Calculated properties

We ran DFT-r2SCAN on Ti4MoCu3 (space group P4/mmm) and found that its magnetic moment is 0.3 μB per atom.
We ran DFT-r2SCAN on NiRhF6 (space group R-3) (-1.2% biaxial strain in the (0001) plane) and found that its magnetic moment is 0.4 μB per atom.